- Mo(110)-(2×1) with 0.5 ML of O in threefold hollow sites, surface Mo atom (bonded to O and 10 Mo, and to S of the adsorbate; 1.1 Å below the adsorbate-free surface's top heavy atom) beside reacted H2S (split into SH (on Mo) and H (on Mo)), 0.89 nm⁻² coverage: RPBE ΔSCF on r2SCAN+rVV10 geometries (remark: other products may be lower) binding energy Eb of the molybdenum 3d5/2 level with respect to the Fermi energy after calibration to one experimental line 228.09 eV, binding energy offset of the molybdenum 3d5/2 photoemission peak from the substrate's own peak 0.19 eV